Compound  Symmetry  System  Theory  Shortest interatomic distance to Au at the core [Å]  Löwdin Q(Au), core site [e]  Lowest-energy site to core center distance [Å]  ΔV/V (Voronoi) of its most favorable site in the clean core [%]
W  Im-3m  Au on W's site at the 1/2⟨111⟩ 71° mixed dislocation, Burgers vector 1/2⟨111⟩, line along ⟨111⟩, glide plane (110), one defect per 8.2 Å of line  PBEsol  2.63  0.60  2.1  13.0